Calculated properties

Compound & Symmetry & Theory & Result \\
\hline
SnPtS₃Se & Pm & LDA & calculated band gap 0.8 eV \\
MgGa₂SnO₆ & R3 & PBEsol & formation energy -2.1 eV/atom \\